[DFT (r2SCAN)] Ag2GeSeS2 (space group Cmc21): intrinsic coercive field Ec (upper bound) = 34.5 MV/cm